Simulation summary

| Crystal | System | Functional | Remark | Quadrupole coupling C_Q of ¹¹⁵In [MHz] |
|---|---|---|---|---|
| amorphous InGaZnO4 (cooled at 3 K/ps) | In atom (bonded to 6 O; 3.99 Å from the defect) at an O vacancy holding one H (charge +1; as H on metal; the missing O was bonded to 2 Ga and 2 Zn; nearest metals Zn at 1.6 Å, Zn at 2.2 Å, Ga at 2.3 Å, Ga at 2.6 Å and Ga at 3.5 Å) | LAK on r²SCAN geometries | such values missed their lab check, which had only other elements; a learned potential made the glass | 217 |